{"compound": "tetragonal RuGe2", "space_group": "I4/mcm, tetragonal", "method": "PBEsol", "formation enthalpy [eV/atom]": -0.20}
{"compound": "trigonal SrCoO6Br", "space_group": "P312, trigonal", "method": "r2SCAN", "atomic volume [Å^3/atom]": 12.4}
{"compound": "orthorhombic GeTe2", "space_group": "Fdd2, orthorhombic", "system": "under biaxial strain of -3% in the (001) plane", "method": "PBEsol", "remark": "without LO-TO splitting", "highest Γ-point phonon frequency [cm-1]": 257}
{"compound": "tetragonal Pd3NiZn2", "space_group": "P4/mmm, tetragonal", "method": "PBEsol+SOC", "net spin moment [Bohr magnetons per atom]": 0.11}